Simulation summary

PET-OMat-S (machine-learned potential) run on Fe5CoSe6 [P-3m1], uniaxial strain ε = +0.75% along [11-20] finished: strain energy per atom = 0.140 meV/atom, σ_uniaxial (tensile > 0) = 0.387 GPa